First-principles data

La$_2$Cu$_5$Ga$_3$ [Ibam, #72]
functional: r2SCAN
L*: 79
CIE a*: 5
b* value: 6
C*$_{ab}$: 8

YbInBr$_4$ [P2/m, #10]
functional: HSE06
largest magnitude of the magnetisation integrated over one Yb-centred atomic sphere: 0.64 μB
largest magnitude of the magnetisation integrated over one In-centred atomic sphere: 0.12 μB

LaAuGa [Imm2, #44]
functional: r2SCAN
remark: metallic, and in good metals electrons carry most of the heat
electronic part of the thermal conductivity at 300 K derived from the electrical resistivity via the W–F law: 17 W m-1 K-1
B/G: 2.11
compressional wave velocity: 3.64 km s⁻¹
transverse sound velocity: 1.96 km s⁻¹
average sound velocity: 2.19 km s⁻¹
Debye temperature θ$_D$: 228 K
theoretical minimum κ$_L$: 0.52 W m-1 K-1

LaP2 [P21/c]
functional: r2SCAN
electron effective mass at 24° from the normal to the bc plane: 0.26 mₑ
effective mass of electrons along the crystallographic b axis: 0.43 mₑ
electron effective mass along a direction 5° from [10−1]: 0.78 mₑ

Ti$_2$NbIn [P4/mmm, #123]
functional: r2SCAN
elastic constant C$_{11}$: 161 GPa
elastic constant C$_{12}$: 99.9 GPa
elastic constant C$_{13}$: 76.6 GPa
elastic constant C$_{33}$: 145 GPa
elastic constant C$_{44}$: 70.1 GPa
elastic constant C$_{66}$: 64.1 GPa

juangodoyite Na$_2$Cu(CO$_3$)$_2$
functional: r2SCAN
d$_{NN}$(C–O): 1.26 angstrom
d$_{NN}$(Cu–O): 1.93 angstrom
d$_{NN}$(Na–O): 2.33 angstrom

CrSn2F6 [C2/c]
functional: r2SCAN+U+rVV10 shifted to the HSE06 gap
RI at 589 nm (along b): 1.85
refractive index n$_a$ at 589 nm: 1.89
refractive index at 589 nm normal to the ab plane: 1.91

Sr$_4$Ca$_3$Sn$_3$N$_2$ [Cmmm, #65]
functional: r2SCAN
number of 5s electrons per tin atom in filled states: 1.7
Sn 5s-band center vs. E$_F$ (occupied states): -7.07 eV
number of 5p electrons per tin atom in filled states: 3.8
Sn 5p-band center vs. E$_F$ (occupied states): -1.72 eV
number of 2p electrons per nitrogen atom in filled states: 4.9
N 2p-band center vs. E$_F$ (occupied states): -1.90 eV